Simulation summary

1. Pd2Si in P4/nmm, Al substituting for Si, 1 in 8: r²SCAN substitution energy -0.51 eV
2. BaB2VO6 in R-3, Hg substituting for B, 1 in 8: GGA-PBEsol substitution energy 6.39 eV
3. Ca8Sb5Te in I-4, Sn substituting for Sb (site 1 of 2), 1 in 10: GGA-PBEsol substitution energy 1.29 eV
4. Hf2ZrN2 in R3m, C_N (site 1 of 2), 1-in-14 replacement: vdW-DF2 (remark: doubtful: it includes the strain energy of another functional's geometry) substitution energy 1.27 eV